rev-vdW-DF2 run on CH3C(CH2)O(ads) → CH3CCH2(ads) + O(ads) on the Mo(110) surface (remark: not checked against measurements) finished: reaction energy E_rxn, non-interacting separate adsorbates = -1.53 eV
optB88-vdW//rev-vdW-DF2 run on the reaction Ir(acac)2* → Ir(CH3C(O)CC(CH3)O)(acac)* + H* on Ir(211), acac: acetylacetonate (remark: this method puts whole depositions too far uphill) finished: reaction energy E_rxn, non-interacting separate adsorbates = -0.56 eV
RPBE//rev-vdW-DF2 run on splitting of surface-bound SiCl2I2 into surface-bound SiCl2I and one iodine adatom on the molybdenum/silicon-terminated (110) face of tetragonal MoSi2 (remark: not checked against measurements) finished: reaction energy E_rxn, non-interacting separate adsorbates = -0.63 eV
RPBE//rev-vdW-DF2 run on the reaction CH3CNHCH2* → CH3CNHCH* + H* on Ru(0001) (remark: not checked against measurements) finished: reaction energy E_rxn, non-interacting separate adsorbates = -0.37 eV
rev-vdW-DF2//r2SCAN+rVV10 run on methylated a-SiO2 representing SiOCH, with surface densities of 2.8 nm⁻² for Si-CH3 and 1.4 nm⁻² for OH, reaction O-H* + BCl3 → O-BCl2* + HCl, 1.45 nm² cell (remark: not checked against measurements; one patch of a glass that a learned potential made; the slab may have a lower form) finished: ΔE_rxn (separated reactants → adsorbed products) = -0.74 eV, ΔE_rxn (separated reactants → separated products) = -0.62 eV, E_des of the gaseous product = 0.12 eV
RPBE//rev-vdW-DF2 run on TiF4* + SiI3* → TiF3* + SiFI3* step on the (111) surface of C54-phase TiSi2 with Si termination (remark: this method puts whole depositions too far uphill) finished: reaction energy E_rxn, non-interacting separate adsorbates = 0.74 eV
rev-vdW-DF2 run on surface reaction Ta(NH3)F2(ads) → Ta(NH2)(HF)F(ads) on N-terminated ε-TaN(10-11) (remark: this method puts whole depositions too far uphill) finished: reaction energy E_rxn, non-interacting separate adsorbates = 1.20 eV
RPBE//rev-vdW-DF2 run on the reaction AlH(CH3)2Cl* → Al(CH3)2Cl* + H* on Al/Sc-terminated Al3Sc(111) (remark: this method puts whole depositions too far uphill) finished: reaction energy E_rxn, non-interacting separate adsorbates = -0.25 eV
r2SCAN on r2SCAN+rVV10 geometries run on H-free a-SiO_xC_y with 9 at.% C (cell composition Si42C10O64), reaction Si-O + HCl → Si-Cl + H-O of one molecule with one Si-O bond, at one 1.68 Å bond picked for a low product, with the attacked Si bonded to 3 O and 1 C, and the leaving O to 2 Si at an angle of 125° to the bond (remark: the same calculation in r2SCAN+rVV10 missed its lab check on reaction energies; the glass is a bond-switching model) finished: reaction energy relative to the gas-phase molecule and the pristine glass (negative = exothermic) = -0.79 eV
RPBE//r2SCAN+rVV10 run on TiN(100) (clean surface), reaction Ru(tmm)(CO)3 → RuC7H6O3* (in which its C bonds to the surface's N; Ru(tmm)(CO)3 = tricarbonyl(trimethylenemethane)ruthenium), 1.16 nm² cell (remark: not checked against measurements) finished: ΔE_rxn (separated reactants → adsorbed products) = 0.86 eV
r2SCAN+rVV10//rev-vdW-DF2 run on elementary step *N2H4 → 2 *NH2 on Rh(111) in the presence of 7.9 preadsorbed NH species per nm², 1.01 nm² cell (remark: not checked against measurements; the layer rearranges into a higher form than its reference, and a lower one may exist; the slab's lower magnetic state isn't used) finished: reaction energy E_rxn, non-interacting separate adsorbates = -0.46 eV
rev-vdW-DF2//r2SCAN+rVV10 run on bare tungsten(110), reaction Mo(MeCp)(CO)2(NO) → O* + C8H7MoNO2* (Mo(MeCp)(CO)2(NO) = dicarbonyl(methylcyclopentadienyl)(nitrosyl)molybdenum) at a full inhibitor layer of (dimethylamino)trimethylsilane (bound by SiMe3(NMe2) → SiC5H14N* + ½ H2; 2.0 per nm²), less one molecule per cell,, 1.48 nm² cell (remark: not checked against measurements) finished: ΔE_rxn (separated reactants → adsorbed products) = -7.46 eV
r2SCAN+rVV10 run on BPSG (Si28B6P4O75 model, Si:B:P = 14:3:2), reaction B-O + H2O → B-OH + H-O of one molecule with one B-O bond, at one 1.37 Å bond picked as typical, with the attacked B bonded to 3 O, and the leaving O to 1 B and 1 Si at an angle of 138° to the bond (remark: this method missed its lab check on reaction energies; the glass is a bond-switching model) finished: reaction energy relative to the gas-phase molecule and the pristine glass (negative = exothermic) = -0.27 eV
PBE0-D3(BJ) on r2SCAN+rVV10 geometries run on glassy Al3O3N, reaction Al-N + H2O → Al-OH + H-N of one molecule with one Al-N bond, at one 1.87 Å bond picked for a low transition state, with the attacked Al bonded to 3 O and 1 N, and the leaving N to 4 Al at angles of 87°, 116° and 129° to the bond (remark: the same calculation in r2SCAN+rVV10 missed its lab check on reaction energies; a learned potential made the glass; other bonds change too; the search is unsure in glasses with a metal; the attacked bond doesn't fully break) finished: reaction energy relative to the gas-phase molecule and the pristine glass (negative = exothermic) = 0.21 eV
rev-vdW-DF2 run on RhSi(011) surface process RhCl3* + SiH3* → RhCl2* + SiH3Cl* (terminating layer Si, MnP-type crystal, axis order b < a < c) (remark: this method puts whole depositions too far uphill) finished: reaction energy E_rxn, non-interacting separate adsorbates = 0.27 eV
r2SCAN+rVV10//rev-vdW-DF2 run on the reaction CH3N(C)CH2CNCH2* → CH3N(C)CH2CNCH* + H* on Co(0001) (remark: not checked against measurements; its magnetic state may differ from rev-vdW-DF2's) finished: reaction energy E_rxn, non-interacting separate adsorbates = -0.16 eV
RPBE//rev-vdW-DF2 run on the reaction Al(N(CH3)2)2Br* → Al(N(CH3)2)Br* + N(CH3)2* on Al-terminated Al3Ti(110) (remark: this method puts whole depositions too far uphill) finished: reaction energy E_rxn, non-interacting separate adsorbates = -0.16 eV
rev-vdW-DF2//r2SCAN+rVV10 run on H-covered AlN(0001), reaction GaCH3(g) + H* → GaH(CH3)* (insertion in a surface bond) at a surface Al atom, H on three top atoms in four, 1.00 nm² cell (remark: not checked against measurements; other bonds change too) finished: product energy referenced to the separated reactants = -2.43 eV
r2SCAN+rVV10 run on glassy Ta3N5, reaction Ta-N + H2O → Ta-OH + H-N of one molecule with one Ta-N bond, lowest found in a search over such bonds (remark: this method missed its lab check on reaction energies; a learned potential made the glass; the search is unsure in glasses with a metal; the attacked bond doesn't fully break) finished: reaction energy relative to the gas-phase molecule and the pristine glass (negative = exothermic) = -1.59 eV
rev-vdW-DF2 run on surface reaction SiH4_ads + Cl_ads → SiH3_ads + HCl_ads on Si-terminated NbSi2(10-12) (remark: not checked against measurements) finished: reaction energy E_rxn, non-interacting separate adsorbates = 1.16 eV
r2SCAN+rVV10//rev-vdW-DF2 run on surface step AlH2(N(CH3)3)* → AlH(N(CH3)3)* + H* on the Al/Ni-terminated NiAl(110) surface (remark: this method puts whole depositions too far uphill) finished: reaction energy E_rxn, non-interacting separate adsorbates = -0.09 eV
rev-vdW-DF2//r2SCAN+rVV10 run on fluorinated α-Al2O3(0001), with 15.3 F per nm², ligand transfer F* + BCl3 → Cl* + BFCl2, which hands Cl to a top Al atom (originally bonded to 3 O and 3 F; already with 2 Cl in place of as many F), 1.37 nm² cell (remark: not checked against measurements; a surface atom is also pulled from its site; the product has a lower form) finished: ΔE_rxn (separated reactants → separated products) = 0.91 eV, desorption energy of the volatile product = 0.10 eV
r2SCAN+rVV10//rev-vdW-DF2 run on surface reaction CH3* → CH2* + H* on the Ni-terminated δ-Ni2Si(100) surface (axes b < a < c) (remark: not checked against measurements) finished: reaction energy E_rxn, non-interacting separate adsorbates = 0.48 eV
r2SCAN+rVV10//rev-vdW-DF2 run on surface step SiIOC(CH3)(CHC(CH3)(O))* → SiOC(CH3)(CHC(CH3)(O))* + I* on the Co/Si-terminated CoSi(100) surface (remark: not checked against measurements; close to its periodic image, so may depend on the cell's size; the slab's lower magnetic state isn't used) finished: reaction energy E_rxn, non-interacting separate adsorbates = 0.37 eV
rev-vdW-DF2//r2SCAN+rVV10 run on Si0.5Ge0.5(100) 2×1 with a single H bonded to each dimer atom, etch step F2(g) → 2 F (together on the site's own Si), with the surface's Ge-Si and Si-H parted (the first reaction of F2 near the Si-Ge dimer bond of (*Ge)2(*GeH)SiH), at a site where one Ge atom starts bonded to H at 1.54, Si at 2.40, Si at 2.41, Si at 2.44 Å, 1.22 nm² cell (remark: not checked against measurements; one random arrangement of the alloy; other bonds change too) finished: energy of reaction, separated reactants to product = -6.97 eV
RPBE//rev-vdW-DF2 run on the reaction CH3Cl* → CH3* + Cl* on Al-terminated Al3Ta(110) (remark: not checked against measurements) finished: reaction energy E_rxn, non-interacting separate adsorbates = -1.72 eV
RPBE//rev-vdW-DF2 run on reaction Si3H8* → SiH3SiHSiH3* + H* on Si-terminated CoSi2(111) precovered with 6.3 CH2CHCH2 per nm², 1.12 nm² cell (remark: not checked against measurements; the surface itself rearranges; an adsorbed state may be short-lived; the search may have missed a lower arrangement of the layer) finished: reaction energy E_rxn, non-interacting separate adsorbates = 1.44 eV
r2SCAN+rVV10//rev-vdW-DF2 run on surface dissociation step AlH3Cl* + * → AlH3* + Cl* on Al/Co-terminated CoAl(110) (remark: this method puts whole depositions too far uphill; the slab's lower magnetic state isn't used) finished: reaction energy E_rxn, non-interacting separate adsorbates = -0.32 eV
optB88-vdW//rev-vdW-DF2 run on surface dissociation step CH2NH2* + * → CH2NH* + H* on Al/Ir-terminated IrAl(110) (remark: not checked against measurements) finished: reaction energy E_rxn, non-interacting separate adsorbates = -0.17 eV
r2SCAN+rVV10 run on a-Si3N4 with an areal density of 4.3 per nm² for NH2 and 4.3 per nm² for NH, reaction [C2H3O2]* + Mo(NtBu)2(NMe2)2 → NMe2* + [C2H3O2]Mo(NtBu)2(NMe2) (Mo(NtBu)2(NMe2)2 = bis(tert-butylimido)bis(dimethylamido)molybdenum) at a full inhibitor layer of acetic acid (bound by AcOH + NH2* → C2H3O2* + NH3; 4.3 per nm²), less one molecule per cell,, 1.16 nm² cell (remark: not checked against measurements; its edge-sharing tetrahedra may be unusually reactive; one patch of a glass that a learned potential made; the slab has a lower form) finished: ΔE_rxn (separated reactants → adsorbed products) = -1.06 eV, ΔE_rxn (separated reactants → separated products) = -0.32 eV
RPBE//rev-vdW-DF2 run on the reaction CHCHCHCHCH* + O* → CHCHCHCCH* + OH* on Cu(111) (remark: not checked against measurements) finished: reaction energy E_rxn, non-interacting separate adsorbates = -0.25 eV
r2SCAN+rVV10 run on hydroxylated anatase TiO2(001), with 4.7 terminal OH per nm², reaction O-H* + AlMe3 → O-AlMe2* + CH4 (first ligand exchange), 1.28 nm² cell (remark: not checked against measurements; other bonds change too) finished: ΔE_rxn from the separated reactants to the separated products = -2.48 eV, pre-desorption reaction energy, from separated reactants to adsorbed products = -2.33 eV